Calculated properties

| Formula | System | Functional | Remark | Binding energy (positive if bound) relative to interstitial H 4.8 Å into the GaN (Fermi level at the CBM of GaN) [eV] |
|---|---|---|---|---|
| a Ga dangling bond (backed by three N) with added H near the interface of SiO2 on the polar faces of GaN | 0.7 Å into the GaN from interface 1, the Ga face, (0001), of GaN against SiO2 | HSE06 | one site in one model; a lower structure may be missing; not checked against measurements | 2.84 |